Simulation summary

r2SCAN run on Mn4VPtC2 (Immm) finished: density of states N(E) averaged over approximately EF ± 0.4 eV = 0.975 states/eV per atom, isotropic shear modulus μ (Hill approximation) = 159.0 GPa, VRH Young's modulus = 407.6 GPa, Poisson's ratio (Voigt–Reuss–Hill average) = 0.282, longitudinal acoustic velocity (polycrystalline average) = 7.183 km s⁻¹, transverse acoustic velocity vT in polycrystalline form = 3.957 km s⁻¹
PBEsol run on tetragonal Pd5Ag (P4/mmm), neutral V_Pd (site 2 of 3), 54-atom cell finished: density of states N(E) averaged over approximately EF ± 0.4 eV = 1.426 states/eV per atom
TASK run on trigonal Hf2NbC3 (P-3m1), neutral Nb_Hf, 24-atom cell finished: density of states N(E) averaged over approximately EF ± 0.4 eV = 0.226 states/eV per atom
PBEsol run on In4Au3SnBi (P3m1), Pb substituting for In (site 2 of 4), 1 in 16 finished: density of states N(E) averaged over approximately EF ± 0.4 eV = 0.365 states/eV per atom
r2SCAN run on HfTi3N4 (C2/m), Mo substituting for Ti (site 2 of 3), 1 in 18 finished: density of states N(E) averaged over approximately EF ± 0.4 eV = 0.388 states/eV per atom
HSEsol run on tetragonal Mg2Au9Ag (P4/mmm), Cd_Mg, 1 in 4 finished: density of states N(E) averaged over approximately EF ± 0.4 eV = 0.235 states/eV per atom
PBEsol run on monoclinic Ta6Nb2CN3 (P2/m), neutral V_Ta (site 3 of 3), 24-atom cell finished: density of states N(E) averaged over approximately EF ± 0.4 eV = 0.430 states/eV per atom
PBEsol run on rhombohedral Sc2NO (R-3m), neutral V_Sc, 28-atom cell finished: density of states N(E) averaged over approximately EF ± 0.4 eV = 0.227 states/eV per atom